{"formula": "Si(100)-(2×1), with one H on each dimer atom", "case": "O atom (in C5H9O2; bonded to C, and to Si of the surface; accepting an H bond from O) of reacted acetylacetone (enol) (turned into C5H9O2 (with H from the slab, on Si)), coverage 0.85 per nm²", "xc": "HSE06 ΔSCF on r2SCAN+rVV10 geometries", "remark": "not checked against measurements; other products may be lower", "O 1s CLS w.r.t. the C-bound O site of gas-phase H(acac) [eV]": -0.91}